Crystal & Case & Theory & Remark & Result \\
\hline
Si(001)-(2×1):H with rebonded SB steps & reaction Si3H8(g) + H* → SiH3* + Si2H6(g) (exchange with a surface group; the molecule's Si atom gives one of its own H atoms to the leaving group, and takes the surface's) at a surface Si atom that is rebonded to a step, surface cell area 4.73 nm² & RPBE//r²SCAN+rVV10 & not checked against measurements & adsorption energy before reaction (negative if bound) 0.34 eV; reaction energy (from the separated reactants to the separated products) -0.08 eV; reaction energy (from the separated reactants to the adsorbed products, before desorption) 0.15 eV; desorption energy of the gaseous product -0.22 eV \\
hydroxylated α-cristobalite SiO$_{2}$(101) with 4.9 single silanols per nm² & reaction O-Hf(C5H5)(NMe2)2* + NH3 → O-Hf(NH2)(NMe2)2* + CpH (co-reactant's ligand exchange; following O-H* + HfCp(NMe2)3 → O-Hf(C5H5)(NMe2)2* + HNMe2; the grafted Hf is bonded to one O of the surface), surface cell area 1.63 nm² & ωB97M-V//r²SCAN+rVV10 & not checked against measurements & adsorption energy before reaction (negative if bound) -0.67 eV; reaction energy (from the separated reactants to the separated products) 0.98 eV; reaction energy (from the separated reactants to the separated products, at the best site found) 0.81 eV; reaction energy (from the separated reactants to the adsorbed products, before desorption) 0.43 eV; desorption energy of the gaseous product 0.54 eV \\